Within r²SCAN+rVV10, polar orthorhombic (Pca21) Hf0.5Zr0.5O2 with Sc on 6.25% of the cation sites and compensating vacancies on 1.56% of the O sites ((111) epitaxial film, biaxial strain of -1%, alloy modelled by one Hf15Zr15Sc2O63 SQS, spatially uniform switching by oxygen transit through the metal planes, via Pbcm) is found to have a VTS per cation of 32.63 Å^3 and a calculated bandgap energy (at the transition state) of 3.81 eV.
Hf_As in monoclinic As2Se3 [C2/m] (at the 4i position with 6 Se nearest neighbours at 2.68 Å on average) was studied in r²SCAN+rVV10, where its Bader charge on Hf for defect charge state q = +1 equals 2.06 e and its Bader charge on Hf for defect charge state q = -1 equals 2.01 e.
A surface Si atom (bonded to 4 Ni and Si, and to O of the adsorbate; 0.2 Å above the adsorbate-free surface's top heavy atom; one of 3 alike) beside intact adsorbed RuO4 on clean NiSi(010) surface (indexed in Pnma with b as the shortest axis) (coverage 0.89 × 10¹⁴ cm⁻²) was studied in PBEsol ΔSCF on r²SCAN+rVV10 geometries (remark: its lab check passed, but had no case like this; the thin slab distorts; the surface is metastable, as it has a lower form; partly dissociated, with a bond stretched by over 18%; at best metastable, as a reacted form is lower), where its Si 2p3/2 binding energy (referenced to the Fermi level, calibrated to one measured line) equals 99.77 eV and its ΔBE(Si 2p3/2) vs. the substrate peak equals 0.00 eV.
Within transition-state theory on RPBE//r²SCAN+rVV10, the reaction Cl* + H* → HCl(g) (recombinative desorption) at two neighbouring rebonded atoms at a step's foot (Si-Cl and Si-H) on Cl-covered Si(001)-(2×1) with rebonded SB step edges, apart from the reacting sites (in-plane supercell area 4.73 nm²) (remark: r2SCAN+rVV10 missed its lab check on barriers; the products lie above the transition state; the saddle may be that of another motion) is found to have a log10(k/s⁻¹) at 400 °C of -6.0, a log10(k/s⁻¹) at 600 °C of -1.3, a log10(k/s⁻¹) at 800 °C of 1.6 and a log10(k/s⁻¹) at 1000 °C of 3.6.